Y2ScVO6 in #146 by r2SCAN+U shifted to the HSE06 gap => refractive index at long wavelengths 2.00, electronic permittivity 4.01, refractive index at 589 nm 2.04, birefringence at long wavelengths 0.048, birefringence at 589 nm 0.049, Abbe number 35
MnCr2RuO8 in #65 by r2SCAN+U => quadrupole coupling size (Cr) 15.5 MHz, highest NQR line (Cr) 8.85 MHz, field gradient Vzz (Ru) -11.9 ×10²¹ V/m², field gradient's asymmetry (Ru) 0.27, quadrupole coupling size (Ru) 132 MHz, highest NQR line (Ru) 39.2 MHz